| compound | symmetry | case | theory | remark | result |
|---|---|---|---|---|---|
| Si | - | cobalt-indium pair (Co_i–In_Si), charge q = 0, electron spin 1, symmetry ≈ C_3v | r2SCAN on HSE06 geometries | - | total cobalt spin population 1.63 electrons; total indium spin population 0.07 electrons; total silicon spin population 0.30 electrons |
| anatase TiO2 | I41/amd | Co on Ti's site, charge +2, spin 3/2, about C1 symmetry | r2SCAN on HSE06 geometries | a lower, rearranged state exists | total cobalt spin population 1.08 electrons; total oxygen spin population 1.98 electrons; total titanium spin population -0.06 electrons |